Computed values

ωB97X-D3(BJ) run on TS(WOF4 + Si2H6 → WO(SiH3)F3 + SiH3F, gas-phase silylation), on the singlet potential energy surface finished: distance between the W and F atoms of the bond being broken = 1.98 angstrom, Mayer bond order (MBO) of the W–F bond being broken = 0.70, r_Si–Si (bond being broken) = 2.87 angstrom, Mayer bond order of the breaking Si-Si bond = 0.26, forming W–Si bond length = 2.62 angstrom, W–Si Mayer bond order (forming bond) = 0.71
rev-vdW-DF2 run on hydroxylated α-Al2O3(0001), with 15.3 bridging OH per nm², band of the antisymmetric deformation of CH3 bonded to C (mixed with the antisymmetric deformation of CH3 bonded to O; 4 modes per cell) at the reacting site after the step O-H* + Hf(MeCp)2Me(OMe) → O-Hf(MeCp)2(OMe)* + CH4, 1.4 nm² cell (remark: not checked against measurements; the product may have lower forms) finished: infrared intensity per cell for polarization perpendicular to the surface = 8.6 km/mol